DFT (PBEsol) predicts that Ba3Lu4O9 in R-3 has a formation energy of -3.27 eV per atom.
DFT (PBEsol) gives V5Al in P4/mmm a formation energy of -0.10 eV per atom.
DFT (r2SCAN) predicts that ZrPd2O6 in P-31m has a formation energy of -1.50 eV per atom.
hybrid DFT (HSE06) gives Sn2As2Te5 in Cm a formation energy of -0.06 eV per atom.
optB88-vdW gives Hf2Se3Te in P3m1 (remark: doubtful: it includes the strain energy of another functional's geometry) a formation energy of -1.24 eV per atom.
N12 gives Zr2NiS4 in Cm a formation energy of -1.33 eV per atom.
SevenNet-0 (machine-learned potential) predicts that CdNbIr2 in P4/mmm has a formation energy of -0.35 eV per atom.
DFT (r2SCAN) predicts that MgHg2Zn3S6 in P3m1 has a formation energy of -0.82 eV per atom.
PBEsol+D3(BJ) gives Ba3SeTe2 in P-3m1 (remark: doubtful: it includes the strain energy of another functional's geometry) a formation energy of -1.83 eV per atom.
BLYP predicts that Fe2Co3Pd in P4mm (remark: doubtful: it includes the strain energy of another functional's geometry) has a formation energy of 0.05 eV per atom.
mBEEF predicts that TiNi2Al in P4/mmm has a formation energy of -0.59 eV per atom.
DFT (PBEsol) gives Cd2ZnSeTe2 in P3m1 a formation energy of -0.44 eV per atom.
DFT (r2SCAN) gives SrPdIn in C2/m a formation energy of -0.68 eV per atom.
SCAN gives Sc2AuIn in P4/mmm a formation energy of -0.88 eV per atom.
DFT (r2SCAN) gives FePtCu2 in P4mm a formation energy of -0.08 eV per atom.
DFT (LDA) predicts that Mg3Y3Zn2Al in P-62m has a formation energy of -0.28 eV per atom.
DFT (PBEsol) predicts that AuNi2Zn in I-4m2 has a formation energy of -0.11 eV per atom.
DFT (PBEsol) predicts that MoPtNi2 in I4/mmm has a formation energy of -0.16 eV per atom.
DFT (LDA) gives BaPdInGa in R3m (remark: doubtful: it includes the strain energy of another functional's geometry) a formation energy of -0.54 eV per atom.
DFT (LDA) predicts that YRhInGa4 in P4/mmm (remark: doubtful: it includes the strain energy of another functional's geometry) has a formation energy of -0.59 eV per atom.
DFT (PBEsol) predicts that Au3Sb in I4/mmm has a formation energy of 0.06 eV per atom.
PET-MAD-S 1.6 (machine-learned potential) predicts that CaPd2As2P2 in Immm has a formation energy of -0.47 eV per atom.
DFT (PBEsol) gives MoWO6 in P4/n a formation energy of -2.08 eV per atom.
GAM gives ScIrCoIn in F-43m a formation energy of -0.33 eV per atom.
DFT (PBEsol) predicts that MgAl2Si2 in P-3m1 has a formation energy of -0.01 eV per atom.
DFT (PBEsol) gives Mg3GaN3 in P4/mmm a formation energy of -0.51 eV per atom.
RPA@r2SCAN gives TiMoS3Se in P3m1 a formation energy of -1.11 eV per atom.
DFT (r2SCAN) gives MgAu2Ga in P4/mmm a formation energy of -0.35 eV per atom.
hybrid DFT (HSE06) predicts that CdZn5STe5 in Cm has a formation energy of -0.63 eV per atom.
hybrid DFT (HSE06) gives MgTiGa2 in P4/mmm (remark: doubtful: it includes the strain energy of another functional's geometry) a formation energy of -0.34 eV per atom.
DFT (LDA) predicts that RuIrGeSi in P4mm has a formation energy of -0.34 eV per atom.
AM05 gives Zr3In2Al in P4/mmm a formation energy of -0.42 eV per atom.